Calculated properties

| Crystal | Space group | Theory | Result |
|---|---|---|---|
| LaAg2In2 | I4/mmm | r2SCAN meta-GGA | density 7.85 g/cm³ |
| Nb2W3Mo3 | Immm | r2SCAN meta-GGA | bulk modulus 263 GPa |
| C12H24AgI3S6 | C2/m | r2SCAN+rVV10 shifted to the HSE06 gap | refractive index at long wavelengths 1.98; electronic permittivity 3.91; refractive index at 589 nm 2.09; birefringence at long wavelengths 0.447; birefringence at 589 nm 0.634; onset of direct absorption at 1 per μm 2.40 eV |
| Mg14InAl | P4/mmm | r2SCAN meta-GGA | width of hyperbolic range 0.00 eV; mean interband ε2 from 800 to 2500 nm 61 |
| HfRuAl3 | Pm-3m | r2SCAN meta-GGA | elastic constant (C11) 215 GPa; elastic constant (C12) 119 GPa; elastic constant (C44) 98.4 GPa |
| Rb3Ca2UTe6 | C2/m | r2SCAN+rVV10 | volume 37.7 Å³ per atom |
| NiPtBi | P-3m1 | r2SCAN+rVV10 | net moment 0.12 μB per atom |
| Hf3ZrZn2 | P4/mmm | r2SCAN meta-GGA | bulk modulus 114 GPa |
| Nb2Mn4Ga3C3 | C2/c | r2SCAN meta-GGA | states at the Fermi level per eV per atom of its element (Nb 4d) 0.57; states at the Fermi level per eV per atom of its element (Mn 3d) 0.53; states at the Fermi level per eV per atom of its element (Ga 4s) 0.022; states at the Fermi level per eV per atom of its element (Ga 4p) 0.12; states at the Fermi level per eV per atom of its element (C 2p) 0.094 |
| LaAsTe | P4/nmm | r2SCAN+rVV10 | resistivity times mean free path along worst axis 53.9 ×10⁻¹⁶ Ω m² |
| LaAg3Ga3 | P21/m | r2SCAN meta-GGA | nearest neighbours (Ga–Ga) 2.57 Å; nearest neighbours (Ag–Ga) 2.60 Å; nearest neighbours (La–Ga) 3.26 Å |
| Ca2Mg3Pt2 | C2/m | r2SCAN meta-GGA | shear modulus 27.9 GPa; Young's modulus 72.2 GPa; Poisson ratio 0.29; density 5.79 g/cm³; hydrostatic bulk modulus 57.7 GPa; universal anisotropy index 0.39 |